{"formula": "aqueous oxidation of the Si-H bond of Si(NH2)3-H (a cluster model of hydrogen-rich nitride or polysilazane) by peracetic acid", "case": "3 further explicit waters, etchant at 1 mol/L, multistep oxidation", "xc": "LC-ωPBE-D3(BJ)/SMD//B3LYP-D4", "remark": "this method missed its lab check; the vibrations don't confirm a saddle", "ΔG‡(TS1) vs. separated reactants (Si–O formation, 25 °C) [kJ/mol]": 23.7}
{"formula": "Ruddlesden-Popper Sr3Ti2O7 with 1 Zr for Ti in 2 formula units", "case": "stress-free, space group C2", "xc": "HSE06 on r²SCAN+rVV10 geometries", "remark": "not checked against measurements", "theoretical E_gap [eV]": 3.54}